Simulation summary

At the rev-vdW-DF2 level, the reaction CCHCH(O)CH2CC* → CCCH2CH(O)CC* + H* on W(110) (remark: not checked against measurements) shows a reaction energy (each species adsorbed separately) of -0.20 eV.
According to rev-vdW-DF2, the surface reaction C<sub>2</sub>H<sub>4</sub>(ads) + O(ads) → CH<sub>2</sub>CH(ads) + OH(ads) on Ru(10-11) (remark: not checked against measurements) has a reaction energy (each species adsorbed separately) of 0.31 eV.
According to r2SCAN+rVV10//rev-vdW-DF2, the reaction NH2* + O* → NH* + OH* on Si-terminated tetragonal MoSi2(112) (remark: not checked against measurements) has a reaction energy (each species adsorbed separately) of -0.07 eV.
According to r2SCAN+rVV10//rev-vdW-DF2, CoH(PF<sub>3</sub>)<sub>2</sub>(ads) → CoH(PF<sub>3</sub>)(ads) + PF<sub>3</sub>(ads) on Co(0001) (remark: this method puts whole depositions too far uphill; a ligand is bound by another atom than usual) has a reaction energy (each species adsorbed separately) of -0.54 eV.
According to optB88-vdW//rev-vdW-DF2, the reaction Ti(CH3CH(CH3)O)4* → Ti(CH3CH(CH3)O)3(CH3C(CH3)O)* + H* on Al-terminated γ-TiAl(110) (remark: this method puts whole depositions too far uphill) has a reaction energy (each species adsorbed separately) of 0.25 eV.
According to r2SCAN+rVV10//rev-vdW-DF2, I transfer from adsorbed SiH<sub>2</sub>I to the Ni/Si-terminated NiSi(010) surface (unit cell with b < a < c) to give SiH<sub>2</sub>* and I* (remark: not checked against measurements) has a reaction energy (each species adsorbed separately) of -1.07 eV.
According to rev-vdW-DF2, dissociation of adsorbed AlH(CH<sub>3</sub>)<sub>2</sub>Cl into AlH(CH<sub>3</sub>)<sub>2</sub>* and Cl* on Al-terminated Al<sub>3</sub>Ti(110) (remark: this method puts whole depositions too far uphill) has a reaction energy (each species adsorbed separately) of 0.12 eV.
According to rev-vdW-DF2, CH<sub>2</sub>N(ad) → CH<sub>2</sub>(ad) + N(ad) on β-Mo<sub>2</sub>N(001) (Mo/N-terminated) (remark: not checked against measurements) has a reaction energy (each species adsorbed separately) of -0.35 eV.
According to rev-vdW-DF2, the reaction CCCCC* → CCC* + C2* on Ru/Si-terminated CsCl-type RuSi(110) (remark: not checked against measurements) has a reaction energy (each species adsorbed separately) of 0.34 eV.
At the r2SCAN+rVV10 level, the reaction B-O + H2O → B-OH + H-O of one molecule with one B-O bond in BPSG with an atomic ratio B:P:Si = 3:2:14 (modeled as Si<sub>28</sub>B<sub>6</sub>P<sub>4</sub>O<sub>75</sub>) (for one 1.36 Å B–O bond chosen for a low-energy transition state, attacked B bonded to 3 O, leaving O bonded to 1 B and 1 Si with a bond angle of 160°) (remark: this method missed its lab check on reaction energies; the glass is a bond-switching model) shows a reaction energy (from the free gas and the empty glass, negative if favourable) of -0.75 eV.
According to optB88-vdW//rev-vdW-DF2, SiH<sub>3</sub>OC(CH<sub>3</sub>)(CHC(CH<sub>3</sub>)(O))* → SiH<sub>2</sub>OC(CH<sub>3</sub>)(CHC(CH<sub>3</sub>)(O))* + H* on Mo(321) (remark: not checked against measurements; a lower, chelated state may have been missed) has a reaction energy (each species adsorbed separately) of -1.19 eV.
At the HSE06-D3(BJ)//r2SCAN+rVV10 level, the reaction As (adatom) + Ge (top layer) → As (top layer) + Ge (adatom) (an adatom's exchange into the top layer) on bare Ge(001)-2×1 surface (cell cross-section 2.56 nm² parallel to the surface) (remark: not checked against measurements) shows a reaction energy of -0.05 eV and a reaction energy (to the product, at the best site found) of -0.20 eV.
According to ωB97M-V//r2SCAN+rVV10, the reaction O-[C5H15N2Si]* + HfCl4 → O-HfCl3* + [C5H15N2Si]Cl at a full inhibitor layer of tris(dimethylamino)(methyl)silane (bound by SiMe(NMe2)3 + H* → SiC5H15N2* + C2H7N; 1.4 per nm²) on non-crystalline SiO<sub>2</sub> with 4.1 surface OH groups per square nanometer (cell footprint 1.45 nm²) (remark: not checked against measurements; one patch of a glass that a learned potential made; other bonds change too; the slab has a lower form) has a reaction energy (from the separated reactants to the adsorbed products) of -1.15 eV and a reaction energy (from the separated reactants to the separated products) of -0.30 eV.
At the r2SCAN+rVV10 level, the reaction RuO4 → RuO4* (between the inhibitors) at a full inhibitor layer of butylphosphonic acid (bound by BuPO3H2 → PC4H10O3* + ½ H2; 5.4 per nm²), less one molecule per cell, on bare Cu(111) (1.48 nm² cell) (remark: not checked against measurements; the inhibitors move aside, over an unknown barrier; the reference layer relaxed to a lower form) shows a reaction energy (from the separated reactants to the adsorbed products) of -2.20 eV.
According to r2SCAN+rVV10//rev-vdW-DF2, the reaction AlH2(Cp)* → AlH(Cp)* + H* on Al/Rh-terminated RhAl(110) (remark: this method puts whole depositions too far uphill) has a reaction energy (each species adsorbed separately) of 0.01 eV.
According to RPBE//r2SCAN+rVV10, the etch step Cl2(g) → Cl (on 1 As) + Cl (on 1 Ga) (Cl2 breaking its Cl-Cl bond) on bare GaAs(110) (1.35 nm² cell) (remark: not checked against measurements) has a reaction energy (from the separated reactants to the product) of -2.08 eV.
At the r2SCAN+rVV10 level, the reaction Si-H + H2 → Si-H + H2 of one molecule with one Si-H bond in hydrogenated amorphous silicon carbon nitride (SiCN:H) with 39 at.% H (model composition Si<sub>36</sub>N<sub>22</sub>C<sub>28</sub>H<sub>54</sub>) (attack at Si bearing 1 H and 3 C, leaving H attached to 1 Si, at one 1.48 Å bond selected for a low-energy TS) (remark: this method missed its lab check on reaction energies; the glass is a bond-switching model; an exchange, so it measures only a rearrangement of the glass) shows a reaction energy (from the free gas and the empty glass, with the by-product removed to the gas, negative if favourable) of 0.00 eV.
According to optB88-vdW//rev-vdW-DF2, the reaction CH3N(CH3)CH2CH(CH2)O* → CH3N(CH3)CH2CHCH2* + O* on Al-terminated θ-CuAl2(001) (remark: not checked against measurements; the surface itself rearranges) has a reaction energy (each species adsorbed separately) of -1.19 eV.
According to r2SCAN+rVV10//rev-vdW-DF2, H loss from cyclic C(CH<sub>2</sub>CH<sub>3</sub>)CH<sub>2</sub>CH<sub>2</sub>CH<sub>2</sub>CH<sub>2</sub>* to cyclic C(CH<sub>2</sub>CH<sub>3</sub>)CH<sub>2</sub>CH<sub>2</sub>CH<sub>2</sub>CH* and adsorbed H on Si-terminated NiSi<sub>2</sub>(111) (remark: not checked against measurements) has a reaction energy (each species adsorbed separately) of 0.29 eV.
At the ωB97M-V//r2SCAN+rVV10 level, the reaction SiH4(g) → SiH3* + H* (dissociative adsorption; SiH3 goes to the Ga adatom and H to the Ga rest atom) at an adatom and the nearest rest atom (bare Ga and bare Ga) on clean Ga-adatom GaN(0001)-(2×2) surface (cell cross-section 1.05 nm² parallel to the surface) (remark: not checked against measurements; other bonds change too; the product isn't quite the equation's) shows a reaction energy (from the separated reactants to the product) of -1.47 eV.
According to optB88-vdW//r2SCAN+rVV10, the reaction PH3 → PH2* + H* (with the H going to the surface's N or O, opening one of the surface's Si-N bonds) on amorphous Si2N2O with 1.7 NH2, 3.4 OH and 3.4 NH per nm² (1.18 nm² cell) (remark: not checked against measurements; its edge-sharing tetrahedra may be unusually reactive; one patch of a glass that a learned potential made; the slab has a lower form) has a reaction energy (from the separated reactants to the adsorbed products) of 0.11 eV.
At the RPBE//rev-vdW-DF2 level, C5H5* → cyclo[CCHCHCHCH]* + H* on N/Ti-terminated TiN(100) (remark: not checked against measurements) shows a reaction energy (each species adsorbed separately) of 1.68 eV.
At the optB88-vdW//rev-vdW-DF2 level, the reaction Al(N(CH3)2)(EtCp)* → Al(N(CH3)2)* + (EtCp)* on Al/Ni-terminated NiAl(110) (remark: this method puts whole depositions too far uphill) shows a reaction energy (each species adsorbed separately) of 0.90 eV.
According to optB88-vdW//rev-vdW-DF2, the reaction SiCl* + H* → HCl* + Si* on Si-terminated ZrSi2(021) (axes c < a < b) (remark: not checked against measurements) has a reaction energy (each species adsorbed separately) of 1.55 eV.